crystal  system  theory  remark  result
a-InGaZnO4 at a low density of 5.53 g/cm³  O atom (bonded to 1 Ga and 3 Zn; 2.74 Å from the defect) at interstitial H (charge -1; as H on metal; nearest metals Zn at 1.7 Å, In at 1.9 Å, Ga at 3.1 Å, Ga at 3.4 Å and Zn at 3.4 Å)  HSE06 on r2SCAN geometries  such values missed their lab check; a learned potential made the glass; usually not the lowest form at this charge  C_Q (e²qQ/h) of ¹⁷O -2.38 MHz
amorphous oxide with a metal composition of In:Ga:Zn = 2:1:1  O atom (neighbours In at 2.05 Å (which has 4 O), In at 2.07 Å (5 O), In at 2.12 Å (5 O); 2.22 Å from the defect) at an O vacancy (charge +2; the missing O was bonded to 2 In and 2 Ga; nearest metals In at 2.2 Å, In at 2.5 Å, Ga at 2.5 Å, Ga at 2.6 Å and In at 3.0 Å)  r2SCAN meta-GGA  such values missed their lab check; a learned potential made the glass; includes a lasting rearrangement of the glass  C_Q (e²qQ/h) of ¹⁷O 5.08 MHz; quadrupolar asymmetry 0.54
amorphous oxide with a metal composition of In:Ga:Zn = 1:1:4  O atom (bonded to 1 In and 3 Zn; 2.09 Å from the defect) at interstitial H (charge -1; as H on metal; nearest metals Ga at 1.5 Å, In at 2.3 Å, Zn at 2.5 Å, Zn at 2.5 Å and Zn at 3.1 Å)  LAK on r2SCAN geometries  such values missed their lab check; a learned potential made the glass; usually not the lowest form at this charge; includes a lasting rearrangement of the glass; the sign means little, as η is near 1  C_Q (e²qQ/h) of ¹⁷O 2.33 MHz
amorphous oxide with a metal composition of In:Ga:Zn = 2:1:3  O atom (bonded to 3 In and 1 Ga; 3.67 Å from the defect) at an O vacancy holding one H (charge -1; as H on metal; the missing O was bonded to 1 In and 2 Zn; nearest metals Zn at 1.9 Å, Zn at 2.2 Å, In at 2.4 Å, In at 2.8 Å and Zn at 3.1 Å)  r2SCAN meta-GGA  such values missed their lab check; a learned potential made the glass; it may ionize in a larger cell; metals trap two of the electrons, and in HSE06 such forms are almost never as stable as charge +1  C_Q (e²qQ/h) of ¹⁷O -2.82 MHz; quadrupolar asymmetry 0.39
amorphous In-Ga-Zn oxide (In:Ga:Zn = 4:1:1)  O atom (bonded to 4 In at 2.15 to 2.21 Å), defect-free, quenched sample 4  LAK on r2SCAN geometries  such values missed their lab check; a learned potential made the glass  C_Q (e²qQ/h) of ¹⁷O 2.07 MHz
amorphous oxide with a metal composition of In:Ga:Zn = 1:3:2  O atom (bonded to 3 Ga and 1 Zn; 2.85 Å from the defect) at interstitial H (charge -1; as H on metal; nearest metals Ga at 1.6 Å, Zn at 1.8 Å, Ga at 3.0 Å, Ga at 3.3 Å and Zn at 3.4 Å)  HSE06 on r2SCAN geometries  such values missed their lab check; a learned potential made the glass; usually not the lowest form at this charge  C_Q (e²qQ/h) of ¹⁷O 1.79 MHz
amorphous In-Ga-Zn oxide (In:Ga:Zn = 5:1:6)  O atom (bonded to 2 In, 1 Ga and 1 Zn; 3.27 Å from the defect) at an O vacancy holding one H (charge +1; as H on metal; the missing O was bonded to 4 In; nearest metals In at 1.9 Å, In at 2.3 Å, In at 2.3 Å, In at 2.4 Å and In at 3.8 Å)  LAK on r2SCAN geometries  such values missed their lab check; a learned potential made the glass; the sign means little, as η is near 1  C_Q (e²qQ/h) of ¹⁷O 2.35 MHz
amorphous indium gallium oxide with an atomic In:Ga ratio of 1:1  O atom (bonded to 2 In and 1 Ga at 1.82 to 2.15 Å) (the lower in coupling of 2 such), defect-free, quenched sample 1  r2SCAN with semicore states  such values missed their lab check; a learned potential made the glass  C_Q (e²qQ/h) of ¹⁷O 4.97 MHz